Simulation summary

Crystal	Symmetry	Method	Remark	Result
NaTlIrF6	P-31c	r²SCAN	-	density of states effective mass for electrons 17 m_e; CB effective density of states at 300 K 1.8e+21 per cm³; CB1–CB2 separation within the CBM spin channel 0.00 eV; energy offset to the CBM of the other spin channel 2.52 eV; hole effective mass mh* 4.1 m_e; valence band DOS mass 3.3 m_e
Al2 Cu1 Zr2	C2/m	r²SCAN	-	unscreened plasma energy of the conduction electrons 3.05 eV; unscreened plasma energy (minimum over polarisation directions) 2.83 eV; energy of the lowest-lying plasmon 15.61 eV; plasmonic quality factor −ε1/ε2 at 633 nm 0.15; solar absorptivity of the opaque material 45 %; visible light transmittance of a 10 nm film 33 %
Cr3 Cu2 Ge1 S8	R-3m	r²SCAN	metallic, and in good metals electrons carry most of the heat	B/G 2.26; longitudinal speed of sound 6.03 km/s; shear wave velocity 3.18 km/s; average sound velocity 3.56 km/s; θ_Debye 410 K; glass limit of κ_lat 1.0 W m-1 K-1
Sc2Hf2O7	C2/m	r²SCAN	-	main component Vzz of the EFG tensor at Sc -3.90 ×10²¹ V/m²; η of the EFG at Sc 0.69; unsigned quadrupole coupling constant (QCC) of Sc 20.8 MHz; highest pure quadrupole resonance frequency of scandium 4.23 MHz; main component Vzz of the EFG tensor at Hf -19.4 ×10²¹ V/m²; η of the EFG at Hf 0.22